Simulation summary

| Formula | System | Theory | Remark | Result |
|---|---|---|---|---|
| methylated a-SiO2 (SiOCH model) with 2.8 Si-CH3 and 1.4 OH per nm² | reaction O-H* + Ru(EtCp)2 → O-Ru(EtCp)* + EtCpH (Ru(EtCp)2 = bis(ethylcyclopentadienyl)ruthenium) at a full inhibitor layer of 1,3-diisopropylimidazol-2-ylidene (bound by IiPr + H* → C9H17N2*; 0.7 per nm²), 1.45 nm² supercell, gas pressure 10 Pa | transition-state theory on r2SCAN+rVV10 | not checked against measurements; one patch of a glass that a learned potential made; the slab may have a lower form; with estimated vibrations | decadic logarithm of the rate constant for release of the gaseous product from the surface in s⁻¹ at 250 °C 6.8; log10 of the fraction of impinging molecules that react at 250 °C -25.9 |
| bare wurtzite ZnO(10-10) | reaction Zn(acnac)* + Hacnac(g) → Zn(acnac)2* + H* (on O) (acnac = 4-iminopent-2-en-2-olate) at a top Zn atom (originally bonded to 3 O), 1.34 nm² cell | RPBE//r2SCAN+rVV10 | not checked against measurements; a state may be metastable; crowded by its periodic images | reaction energy of the ligand uptake step 0.06 eV |